## CaNi2B2 (I4/mmm)
r2SCAN results
ħω_p (minimum over directions): 4.79 eV
largest plasma energy ħω_p along any direction: 5.49 eV
RMS Fermi velocity v_F,rms: 5.81 10⁵ m/s
ρ_0λ: 10.6 10⁻¹⁶ Ω m²
ρ_0λ along the optimal transport axis: 9.4 10⁻¹⁶ Ω m²
product of bulk resistivity and mean free path along the least favourable axis: 14.5 10⁻¹⁶ Ω m²

## PaPtP (P6₃/mmc)
PBEsol results
ħω_p (minimum over directions): 1.03 eV
largest plasma energy ħω_p along any direction: 2.34 eV
RMS Fermi velocity v_F,rms: 1.60 10⁵ m/s
ρ_0λ: 33.8 10⁻¹⁶ Ω m²
ρ_0λ along the optimal transport axis: 17.0 10⁻¹⁶ Ω m²
product of bulk resistivity and mean free path along the least favourable axis: 66.6 10⁻¹⁶ Ω m²

## MgGa₂ (P6₃/mmc)
r2SCAN results
ħω_p (minimum over directions): 4.29 eV
largest plasma energy ħω_p along any direction: 5.33 eV
RMS Fermi velocity v_F,rms: 8.71 10⁵ m/s
ρ_0λ: 17.7 10⁻¹⁶ Ω m²
ρ_0λ along the optimal transport axis: 15.7 10⁻¹⁶ Ω m²
product of bulk resistivity and mean free path along the least favourable axis: 23.9 10⁻¹⁶ Ω m²

## KIr₂P₂ (I4/mmm)
r2SCAN results
ħω_p (minimum over directions): 1.32 eV
largest plasma energy ħω_p along any direction: 4.23 eV
RMS Fermi velocity v_F,rms: 6.65 10⁵ m/s
ρ_0λ: 26.3 10⁻¹⁶ Ω m²
ρ_0λ along the optimal transport axis: 18.4 10⁻¹⁶ Ω m²
product of bulk resistivity and mean free path along the least favourable axis: 184.1 10⁻¹⁶ Ω m²

## Ba₂Ge₃Te (P2₁/m)
PBEsol results
ħω_p (minimum over directions): 0.22 eV
largest plasma energy ħω_p along any direction: 5.79 eV
RMS Fermi velocity v_F,rms: 8.08 10⁵ m/s
ρ_0λ: 42.8 10⁻¹⁶ Ω m²
ρ_0λ along the optimal transport axis: 14.9 10⁻¹⁶ Ω m²
charge-current spin polarization P_j (majority spin positive): 0.0 %

## SrNiP (P63/mmc)
r2SCAN results
ħω_p (minimum over directions): 0.85 eV
largest plasma energy ħω_p along any direction: 5.31 eV
RMS Fermi velocity v_F,rms: 4.50 10⁵ m/s
ρ_0λ: 14.2 10⁻¹⁶ Ω m²
ρ_0λ along the optimal transport axis: 9.7 10⁻¹⁶ Ω m²
product of bulk resistivity and mean free path along the least favourable axis: 199.9 10⁻¹⁶ Ω m²

## Ca2Si2I (R-3m)
r²SCAN+rVV10 results
ħω_p (minimum over directions): 1.08 eV
largest plasma energy ħω_p along any direction: 5.06 eV
RMS Fermi velocity v_F,rms: 7.07 10⁵ m/s
ρ_0λ: 22.2 10⁻¹⁶ Ω m²
ρ_0λ along the optimal transport axis: 15.6 10⁻¹⁶ Ω m²
product of bulk resistivity and mean free path along the least favourable axis: 145.4 10⁻¹⁶ Ω m²

## LiNiGa2 (Fm-3m)
PBE results
ħω_p (minimum over directions): 6.95 eV
largest plasma energy ħω_p along any direction: 6.95 eV
RMS Fermi velocity v_F,rms: 9.65 10⁵ m/s
ρ_0λ: 10.1 10⁻¹⁶ Ω m²
ρ_0λ along the optimal transport axis: 10.1 10⁻¹⁶ Ω m²
product of bulk resistivity and mean free path along the least favourable axis: 10.1 10⁻¹⁶ Ω m²

## CaMgPt (Pnma)
r2SCAN results
ħω_p (minimum over directions): 4.11 eV
largest plasma energy ħω_p along any direction: 4.48 eV
RMS Fermi velocity v_F,rms: 6.77 10⁵ m/s
ρ_0λ: 19.2 10⁻¹⁶ Ω m²
ρ_0λ along the optimal transport axis: 17.0 10⁻¹⁶ Ω m²
product of bulk resistivity and mean free path along the least favourable axis: 21.0 10⁻¹⁶ Ω m²

## Pd3HgTl2 (P6/mmm)
r2SCAN results
ħω_p (minimum over directions): 4.08 eV
largest plasma energy ħω_p along any direction: 7.64 eV
RMS Fermi velocity v_F,rms: 8.04 10⁵ m/s
ρ_0λ: 15.1 10⁻¹⁶ Ω m²
ρ_0λ along the optimal transport axis: 8.9 10⁻¹⁶ Ω m²
product of bulk resistivity and mean free path along the least favourable axis: 23.4 10⁻¹⁶ Ω m²

## MoMn₂B₄ (Immm)
PBE results
ħω_p (minimum over directions): 3.55 eV
largest plasma energy ħω_p along any direction: 4.55 eV
RMS Fermi velocity v_F,rms: 4.33 10⁵ m/s
ρ_0λ: 13.1 10⁻¹⁶ Ω m²
ρ_0λ along the optimal transport axis: 10.4 10⁻¹⁶ Ω m²
product of bulk resistivity and mean free path along the least favourable axis: 17.7 10⁻¹⁶ Ω m²

## K2Ag2Cd (R-3m)
r2SCAN results
ħω_p (minimum over directions): 3.14 eV
largest plasma energy ħω_p along any direction: 5.39 eV
RMS Fermi velocity v_F,rms: 8.73 10⁵ m/s
ρ_0λ: 19.9 10⁻¹⁶ Ω m²
ρ_0λ along the optimal transport axis: 16.5 10⁻¹⁶ Ω m²
product of bulk resistivity and mean free path along the least favourable axis: 33.8 10⁻¹⁶ Ω m²

## Lu₃Ru₃SiAs₂ (P6̄2m)
r2SCAN results
ħω_p (minimum over directions): 0.89 eV
largest plasma energy ħω_p along any direction: 6.29 eV
RMS Fermi velocity v_F,rms: 6.51 10⁵ m/s
ρ_0λ: 24.0 10⁻¹⁶ Ω m²
ρ_0λ along the optimal transport axis: 8.5 10⁻¹⁶ Ω m²
product of bulk resistivity and mean free path along the least favourable axis: 253.4 10⁻¹⁶ Ω m²

## LuTc4P2 (Cmmm)
r2SCAN results
ħω_p (minimum over directions): 2.05 eV
largest plasma energy ħω_p along any direction: 4.14 eV
RMS Fermi velocity v_F,rms: 4.29 10⁵ m/s
ρ_0λ: 20.1 10⁻¹⁶ Ω m²
ρ_0λ along the optimal transport axis: 13.0 10⁻¹⁶ Ω m²
product of bulk resistivity and mean free path along the least favourable axis: 41.8 10⁻¹⁶ Ω m²

## LaThP2 (R-3m)
r2SCAN results
ħω_p (minimum over directions): 4.13 eV
largest plasma energy ħω_p along any direction: 4.54 eV
RMS Fermi velocity v_F,rms: 6.97 10⁵ m/s
ρ_0λ: 19.3 10⁻¹⁶ Ω m²
ρ_0λ along the optimal transport axis: 17.6 10⁻¹⁶ Ω m²
product of bulk resistivity and mean free path along the least favourable axis: 20.3 10⁻¹⁶ Ω m²

## Ta3Ru4Rh2B6 (P1)
r2SCAN results
ħω_p (minimum over directions): 1.38 eV
largest plasma energy ħω_p along any direction: 1.72 eV
ρ_0λ: 32.3 10⁻¹⁶ Ω m²
ρ_0λ along the optimal transport axis: 26.1 10⁻¹⁶ Ω m²
product of bulk resistivity and mean free path along the least favourable axis: 40.9 10⁻¹⁶ Ω m²
RMS Fermi velocity v_F,rms: 1.56 10⁵ m/s

## MgHfRh2 (Fm-3m)
r2SCAN results
ħω_p (minimum over directions): 3.09 eV
largest plasma energy ħω_p along any direction: 3.09 eV
RMS Fermi velocity v_F,rms: 5.22 10⁵ m/s
ρ_0λ: 29.0 10⁻¹⁶ Ω m²
ρ_0λ along the optimal transport axis: 29.0 10⁻¹⁶ Ω m²
product of bulk resistivity and mean free path along the least favourable axis: 29.0 10⁻¹⁶ Ω m²

## Y₂Cu₂I (P6̄m2)
r2SCAN results
ħω_p (minimum over directions): 0.90 eV
largest plasma energy ħω_p along any direction: 3.22 eV
RMS Fermi velocity v_F,rms: 4.21 10⁵ m/s
ρ_0λ: 29.8 10⁻¹⁶ Ω m²
ρ_0λ along the optimal transport axis: 21.1 10⁻¹⁶ Ω m²
product of bulk resistivity and mean free path along the least favourable axis: 163.1 10⁻¹⁶ Ω m²

## YCuIn (P6̄2m)
r2SCAN results
ħω_p (minimum over directions): 2.41 eV
largest plasma energy ħω_p along any direction: 5.31 eV
RMS Fermi velocity v_F,rms: 5.32 10⁵ m/s
ρ_0λ: 20.3 10⁻¹⁶ Ω m²
ρ_0λ along the optimal transport axis: 10.1 10⁻¹⁶ Ω m²
product of bulk resistivity and mean free path along the least favourable axis: 41.1 10⁻¹⁶ Ω m²

## A15 Nb₃Sb
r2SCAN results
ħω_p (minimum over directions): 2.35 eV
largest plasma energy ħω_p along any direction: 2.35 eV
RMS Fermi velocity v_F,rms: 3.47 10⁵ m/s
ρ_0λ: 32.5 10⁻¹⁶ Ω m²
ρ_0λ along the optimal transport axis: 32.5 10⁻¹⁶ Ω m²
product of bulk resistivity and mean free path along the least favourable axis: 32.5 10⁻¹⁶ Ω m²

## La2ZnSb4 (P-4m2)
PBE results
ħω_p (minimum over directions): 1.93 eV
largest plasma energy ħω_p along any direction: 5.18 eV
RMS Fermi velocity v_F,rms: 7.63 10⁵ m/s
ρ_0λ: 22.6 10⁻¹⁶ Ω m²
ρ_0λ along the optimal transport axis: 17.1 10⁻¹⁶ Ω m²
product of bulk resistivity and mean free path along the least favourable axis: 62.1 10⁻¹⁶ Ω m²

## Rh₃Te₄ (C2/m)
r2SCAN results
ħω_p (minimum over directions): 3.02 eV
largest plasma energy ħω_p along any direction: 3.87 eV
RMS Fermi velocity v_F,rms: 5.08 10⁵ m/s
ρ_0λ: 21.6 10⁻¹⁶ Ω m²
ρ_0λ along the optimal transport axis: 18.1 10⁻¹⁶ Ω m²
product of bulk resistivity and mean free path along the least favourable axis: 28.7 10⁻¹⁶ Ω m²

## HfCuSn (P6₃mc)
r2SCAN results
ħω_p (minimum over directions): 2.30 eV
largest plasma energy ħω_p along any direction: 4.81 eV
RMS Fermi velocity v_F,rms: 4.98 10⁵ m/s
ρ_0λ: 23.1 10⁻¹⁶ Ω m²
ρ_0λ along the optimal transport axis: 12.0 10⁻¹⁶ Ω m²
product of bulk resistivity and mean free path along the least favourable axis: 43.1 10⁻¹⁶ Ω m²

## LaRhGe₃ (I4mm)
r2SCAN results
ħω_p (minimum over directions): 3.89 eV
largest plasma energy ħω_p along any direction: 4.15 eV
RMS Fermi velocity v_F,rms: 6.17 10⁵ m/s
ρ_0λ: 20.0 10⁻¹⁶ Ω m²
ρ_0λ along the optimal transport axis: 17.4 10⁻¹⁶ Ω m²
product of bulk resistivity and mean free path along the least favourable axis: 21.5 10⁻¹⁶ Ω m²